{"formula": "DyCu2Ge2", "sg": "I4/mmm", "xc": "PBEsol", "ρ [g/cm3]": 8.90, "E_compound − E_competing phases [meV/atom]": -46, "DOS at the Fermi level [per eV per atom]": 0.23}